Computed values

(0001) surface of β-Si3N4 covered by 6.0 NH2 and 6.0 NH per nm², reaction N-MoF5* + NH3 → N-MoF4(NH2)* + HF (co-reactant's ligand exchange; following N-H* + MoF6 → N-MoF5* + HF; the grafted Mo is bonded to one N of the surface; one surface proton has also moved), surface supercell of 1.50 nm² by transition-state theory on rev-vdW-DF2//r2SCAN+rVV10 (remark: r2SCAN+rVV10 missed its lab check on barriers; the products lie above the transition state; the saddle may be that of another motion) => log₁₀ of the rate of crossing the barrier from the gas, per free site, in s⁻¹, at p = 1 Torr and T = 100 °C -3.4, log₁₀ of the rate of crossing the barrier from the gas, per free site, in s⁻¹, at p = 1 Torr and T = 200 °C -2.5, log₁₀ of the rate of crossing the barrier from the gas, per free site, in s⁻¹, at p = 1 Torr and T = 300 °C -2.0, log₁₀ of the rate of crossing the barrier from the gas, per free site, in s⁻¹, at p = 1 Torr and T = 400 °C -1.6, base-10 logarithm of the rate constant (s⁻¹) at 100 °C, with the adsorbed state as the initial state 1.9, base-10 logarithm of the rate constant (s⁻¹) at 200 °C, with the adsorbed state as the initial state 3.7
NbBe2 [Fd-3m], r2SCAN structure by LAK + Boltzmann transport with a constant relaxation time (remark: the same calculation in r2SCAN missed its lab check on Hall coefficients for a constant mean free path) => ordinary Hall coefficient R_0 in the weak-field limit at 295 K (negative for electron-like carriers) 2.19 ×10⁻¹⁰ m³/C
slab model of the orthorhombic Pca21 Hf0.5Zr0.5O2 (011) surface (free-standing, 8 cation layers), polar axis c, Hf and Zr in alternate planes, with 1 × (O²⁻ added on the positive face and O²⁻ taken off on the negative face) per 37 Å² cell by r2SCAN+rVV10 (remark: not checked against measurements; it may have no barrier to the lower form; only metastable) => average bond distance in metal layer 1 counting from the positively polarised surface 2.014 Å, average bond distance in metal layer 2 counting from the positively polarised surface 2.119 Å, average bond distance in metal layer 3 counting from the positively polarised surface 2.159 Å, average bond distance in metal layer 4 counting from the positively polarised surface 2.161 Å, average bond distance in metal layer 5 counting from the positively polarised surface 2.155 Å, average bond distance in metal layer 6 counting from the positively polarised surface 2.131 Å
InGaZnO4 (amorphous, quench rate = 3 K/ps), O atom (bonded to 3 In and 1 Zn at 1.91 to 2.23 Å), no defects, quench #8 by r2SCAN with semicore states (remark: such values missed their lab check; a learned potential made the glass) => oxygen-17 quadrupolar coupling C_Q 1.23 MHz
the aqueous oxidation of the Si-H bond of Si(SiH3)3-H (a cluster model of silicon) by peracetic acid, 3 further explicit waters, etchant at 1 mol/L, one-step oxidation by ωB97M-V/C-PCM//B3LYP-D4 (remark: this method missed its lab check; probably too high, as this functional overestimates saddles with a long O-O bond) => G_TS − ΣG(isolated reactants) (25 °C, Si-O and H-O formed, Si-H and O-O cleaved, 2 H transferred) 149.4 kJ mol⁻¹
non-crystalline SiO2 with 4.1 surface OH per nm², reaction O-SiPh(OMe)2* + H2O → O-SiPh(OH)(OMe)* + MeOH (co-reactant's ligand exchange; following O-H* + SiPh(OMe)3 → O-SiPh(OMe)2* + MeOH; the grafted Si is bonded to one O of the surface), surface supercell of 1.45 nm² by transition-state theory on ωB97M-V//r2SCAN+rVV10 (remark: r2SCAN+rVV10 missed its lab check on barriers; a higher saddle may lie on the way; one patch of a glass that a learned potential made) => base-10 logarithm of the rate constant (s⁻¹) at 300 °C, with the adsorbed state as the initial state 1.6, base-10 logarithm of the rate constant (s⁻¹) at 400 °C, with the adsorbed state as the initial state 3.1
amorphous In-Zn oxide (In:Zn = 1:2), In atom (bonded to 6 O at 2.09 to 2.52 Å), defect-free, quenched sample 1 by r²SCAN (remark: such values missed their lab check, which had only other elements; a learned potential made the glass) => ¹¹⁵In quadrupole coupling C_Q (eQV_zz/h) 313 MHz, EFG asymmetry parameter η 0.44
amorphous In-Zn oxide (In:Zn = 1:1), O atom (bonded to 1 In and 3 Zn; 3.02 Å from the defect) at interstitial H (charge -1; as H on metal; nearest metals Zn at 1.7 Å, Zn at 1.8 Å, In at 2.2 Å, Zn at 3.3 Å and Zn at 3.3 Å) by r²SCAN (remark: such values missed their lab check; a learned potential made the glass; usually not the lowest form at this charge; includes a lasting rearrangement of the glass) => oxygen-17 quadrupolar coupling C_Q -1.79 MHz, EFG asymmetry parameter η 0.48
Ir(111) under a methylated silica monolayer that faces it with 4 methyl groups per Si8O12 cell, low-k dielectric model by rev-vdW-DF2 (remark: not checked against measurements; an idealized interface) => interfacial adhesion energy 0.161 J m⁻²
otherwise Cl-covered Si(001)-2×1, reaction SiHCl3(g) → SiCl3* + H* (dissociative adsorption) at the two atoms of one dimer (bare Si and bare Si), 2.36 nm² cell by transition-state theory on r2SCAN+rVV10 (remark: this method missed its lab check on barriers) => base-10 logarithm of the forward reaction rate (s⁻¹ per vacant site) for the gaseous reactant at 1 Torr and 400 °C 0.0, base-10 logarithm of the forward reaction rate (s⁻¹ per vacant site) for the gaseous reactant at 1 Torr and 600 °C 0.3, base-10 logarithm of the forward reaction rate (s⁻¹ per vacant site) for the gaseous reactant at 1 Torr and 800 °C 0.6, base-10 logarithm of the forward reaction rate (s⁻¹ per vacant site) for the gaseous reactant at 1 Torr and 1000 °C 0.8, log_10 k(400 °C) for barrier crossing by the adsorbed reactant (k in s⁻¹) 7.2, log_10 k(600 °C) for barrier crossing by the adsorbed reactant (k in s⁻¹) 8.3
substitutional Sn at a site 2.2 Å below the W(110) surface by rev-vdW-DF2 => height of the tin atom over the uppermost atoms of the pristine surface -2.14 Å, off-centre displacement of the tin atom 0.03 Å, minimum Sn–W interatomic distance 2.80 Å, partial charge on Sn from Bader analysis 0.05 e, maximum host-atom displacement Δr_max 0.14 Å
gas-phase protolysis Rh(MeCp)(chd) + HCl → Rh(chd)Cl + MeCpH, MeCpH: 1-methylcyclopentadiene, chd: 1,3-cyclohexadiene by ωB97M-V//ωB97X-D3(BJ) => Eckart tunneling correction factor for the highest transition state at 100 °C 1, Eckart tunneling correction factor for the highest transition state at 200 °C 1, Eckart tunneling correction factor for the highest transition state at 300 °C 1, Eckart tunneling correction factor for the highest transition state at 400 °C 1
SiF4/a-Al2O3 (7.2 F nm⁻²), molecular adsorbate, areal density 0.90 nm⁻² by RPBE-D3//r2SCAN+rVV10 (remark: not checked against measurements; one small patch, and a learned potential made the glass; the surface is metastable, as it has a lower form; at best metastable, as a reacted form is lower in r2SCAN+rVV10; a bond of the surface opens) => adsorption energy E_ads (negative = exothermic) -0.65 eV
4-layer stack of InSe in AbbA CaaC AccA CbbC stacking, stacking sequence read from the bottom up, capital letters denote anions by r2SCAN+rVV10 (remark: not checked against measurements) => projected weight of the lowest-energy conduction band state on layer 1 from the bottom 20 %, projected weight of the lowest-energy conduction band state on layer 2 from the bottom 30 %, projected weight of the lowest-energy conduction band state on layer 3 from the bottom 30 %, projected weight of the lowest-energy conduction band state on layer 4 from the bottom 20 %
the aqueous equilibrium [NbO(OH)3(H2O)2] + C6H8O7 ⇌ [Nb(C6H6O7)(OH)3] + 3 H2O, ligand, in any protonation state: citrate by ωB97M-V/C-PCM//B3LYP-D4 with no outer waters (remark: not checked against measurements, and ωB97M-V/SMD's mean absolute error on binding constants is 8.1 log units) => log K at 25 °C 8.6
bare Co(0001), C atom (in CO; bonded to O, and to 3 Co of the surface) of reacted Mo(CO)6 (split into C5MoO5 (on Co) and CO (on Co)), coverage 1.19 per nm² by r2SCAN ΔSCF on r2SCAN+rVV10 geometries (remark: not checked against measurements; other products may be lower) => C 1s core-level shift (work function of the adsorbate-free surface added) with respect to C bound to O and Mo in gaseous molybdenum hexacarbonyl -3.16 eV, initial-state part of the C 1s shift (relative to C bonded to O and Mo in gaseous hexacarbonylmolybdenum, after adding the adsorbate-free surface's work function) -0.23 eV, final-state (screening) part of the C 1s shift (relative to C bonded to O and Mo in gaseous hexacarbonylmolybdenum, after adding the adsorbate-free surface's work function) -2.93 eV
O-transfer step from adsorbed CH3CO to the Ni(111) surface, CH3CO* → CH3C* + O* by optB88-vdW//rev-vdW-DF2 (remark: not checked against measurements) => ΔE of reaction with adsorbates at infinite separation -0.49 eV
T-phase (P42/nmc) HfO2 (101) film with 6 layers of metal ions and vacuum on both sides, indexed on a 3.6 × 3.6 × 5.2 Å cell, bare, doped with 1 Ce for Hf per 45 Å² cell, dopants in the second cation layer by one-shot HSE06 on r2SCAN+rVV10 orbitals and geometries (remark: not checked against measurements; the doped film is only metastable) => solution energy (taking up fluorite CeO2 and giving off monoclinic HfO2) 0.263 eV per Ce
isolated system of one neutral helium atom and one neutral cobalt atom, lowest electronic state found, relative to the separated-atom limit by scalar-relativistic PBE0 (remark: not checked against measurements) => potential energy of interaction with the atoms 1.2 Å apart 3.311 eV, potential energy of interaction with the atoms 1.3 Å apart 2.213 eV, potential energy of interaction with the atoms 1.4 Å apart 1.587 eV, potential energy of interaction with the atoms 1.5 Å apart 1.129 eV, potential energy of interaction with the atoms 1.6 Å apart 0.858 eV, potential energy of interaction with the atoms 1.8 Å apart 0.586 eV
one B atom on free-standing monolayer h-BN with a single B vacancy by r2SCAN+rVV10 (remark: r2SCAN+rVV10 missed the one such barrier measured; the atom falls into the opening, which then holds it; leaving the opening costs more; changing places with one of the sheet's atoms may be far easier) => energy barrier from its landing spot through the sheet to the opposite side 0.00 eV
cubic ordered In0.75Al0.25As [#215], sodium replacing aluminum, alloy with an ordered atomic arrangement by DD-RSH-CAM => nearest-neighbour Na–As distance, charge state 0 2.78 Å, Δr(Na) from the lattice site, q = 0 0.57 Å, nearest-neighbour Na–As distance, charge state -1 2.72 Å, Δr(Na) from the lattice site, q = -1 0.53 Å, nearest-neighbour Na–As distance, charge state -2 2.66 Å, Δr(Na) from the lattice site, q = -2 0.03 Å
the gas-phase reaction CrCp2 + NH3 → CrCp(NH2) + CpH by transition-state theory on ωB97M-V//PBE0-D3(BJ) (remark: not checked against measurements; unsure, as CCSD(T) disagrees; a ground state's spin is unsure; the products need a change of spin; the barrier from the reactants' complex may be much higher) => log10 of the pseudo-first-order rate coefficient (s⁻¹) at 200 °C under 100 Pa of the co-reactant -18.0, log10 of the pseudo-first-order rate coefficient (s⁻¹) at 300 °C under 100 Pa of the co-reactant -14.4, log10 of the pseudo-first-order rate coefficient (s⁻¹) at 400 °C under 100 Pa of the co-reactant -11.9
HCl on GaN(0001), top Ga atoms three-quarters NH2-terminated and one-quarter NH3-terminated, molecular adsorbate, areal density 0.95 nm⁻² by rev-vdW-DF2//r2SCAN+rVV10 (remark: not checked against measurements; the slab has an unscreened polarization field; at best metastable, as a reacted form is lower in r2SCAN+rVV10) => adsorption energy E_ads (negative = exothermic) -0.13 eV
hexagonal Pd2Si [#189], interstitial palladium, most stable open-site configuration found, dumbbells excluded by r2SCAN + dilute-defect thermodynamics (remark: not checked against measurements; the crystal distorts easily, so it may depend on the cell) => effective formation energy at 300 °C in the stoichiometric crystal 0.77 eV, Arrhenius formation energy at 300 °C in Pd-rich material (0.2 at.% excess Pd) 0.25 eV, Arrhenius formation energy at 300 °C in Si-rich material (0.2 at.% excess Si) 1.08 eV